DFT results

the study of doping limits (r2SCAN, against HSE06's band edges) run on KC3O4N3 (space group C2/m) finished: n-type doping limit below the CBM = 2.55 eV, p-type doping limit above the VBM = 1.04 eV
DFT (r2SCAN) run on RbAg2SbS4 (space group P3221) finished: bulk modulus B = 35 GPa
the study of a defect (r2SCAN, against HSE06's band edges) run on chalcopyrite CuInSe2 (space group I-42d), interstitial nickel atom finished: defect formation energy E_f (EF at midgap, most favorable chemical potentials) = 1.26 eV, ΔEf of the interstitial (EF at mid-gap, μ of the pure element) = 1.26 eV
RPA, on RPBE's structures run on (113)-oriented ThScGe4 surface (space group Amm2), sites: 1 finished: nitrogen adsorption energy in the random phase approximation = -0.89 eV
DFT (r2SCAN) run on HfNb2Mo (space group F-43m) finished: volume per atom = 18.1 Å³/atom
r2SCAN+rVV10 run on Nd2Zr2O7 (space group Fd-3m) (remark: with most of the surface rearranged) finished: degree of elongation of the equilibrium particle shape = 1, flatness of the equilibrium crystal habit = 1, fractional area of the dominant set of symmetry-equivalent faces on the Wulff polyhedron = 100 %, area-weighted mean surface energy from the Wulff construction = 1.49 J/m², energy of formation for a particle 5 nanometres in size = -3.636 eV per atom, sphericity of the equilibrium crystal shape = 0.927
a search for hops corrected in HSE06 (with a learned potential, which alone relaxed some or all structures) run on ScVO4 (space group P-1), ion: Cu, by: interstitial, directions: 1 finished: copper interstitial migration energy along the most favorable pathway (HSE06) = 0.932 eV
r2SCAN+rVV10 run on Y3ZrO (space group Pm-3m), no spin finished: E_form = -1.17 eV per atom
DFT (r2SCAN) run on Sc20O19 (space group I4/m) finished: crystallographic density Dx = 4.53 g/cc, E_hull (compound itself excluded from the hull) = 86 meV/atom, cohesive energy (E_coh) = 6.50 eV per atom, total density of states (TDOS) at EF = 0.41 per eV per atom
DFT (r2SCAN) run on CsK2Cu3As2 (space group R-3m) finished: crystallographic density Dx = 4.40 g/cc, E_hull (compound itself excluded from the hull) = -19 meV/atom, cohesive energy (E_coh) = 2.88 eV per atom
DD-r2SCANH with spin-orbit coupling run on RbV3O8 (space group P21/m) finished: excess of the smallest direct bandgap over the fundamental bandgap at the DD-r2SCANH level = 0.14 eV
r2SCAN+rVV10 run on SnSi7 (space group P-43m) finished: E_form = 0.08 eV per atom
hybrid DFT (HSE06) run on CaW2O6 (space group Pnma) finished: crystallographic density Dx = 7.27 g/cc, E_hull (compound itself excluded from the hull) = 107 meV/atom
RPBE run on NiP (space group Cmc21) finished: RPBE adsorption energy of C relative to that of O = 2.79 eV
the study of doping limits (r2SCAN, against HSE06's band edges) run on Ge2BSb (space group I-42d) finished: n-type doping limit below the CBM = 0.05 eV, p-type doping limit above the VBM = 0.23 eV, larger of the n-type and p-type doping limits = 0.23 eV
DFT (r2SCAN) run on antiperovskite Ca3PbN finished: shear modulus μ = 40 GPa, Young's modulus = 96 GPa